First-principles data

At the r2SCAN level, Ni on the Ti site (Ni_Ti) in rhombohedral lead zirconium titanium oxide (Pb2ZrTiO6) (space group R3m) shows a Ni local moment for q = -2 (PAW sphere) of 1.66 μB.